| Compound | Space group | Method | Fermi-level density of states [per eV per atom] |
|---|---|---|---|
| CeP2 | P21/c, no. 14 | r²SCAN | 0.32 |
| CaAg2Ga3 | C2/m | r²SCAN | 0.33 |